Computed values

LiIn [Pm-3m], (110) surface, 4.7 Å film
functional: GGA-PBEsol
surface energy per unit area: 0.51 J m⁻²